First-principles data

With PBEsol, we obtain for TiO2 in the rutile structure with Ti partially replaced by Ga and Sb (2 and 2, respectively, in 8 formula units) (lowest arrangement found, stress-free, space group Cmmm) (remark: not checked against measurements) a frequency of the lowest optical mode at Γ in the 24-atom cell without LO-TO splitting of 92 cm^-1 and a Gamma-point frequency of the top optical branch (24-atom cell, nonanalytic term omitted) of 776 cm^-1.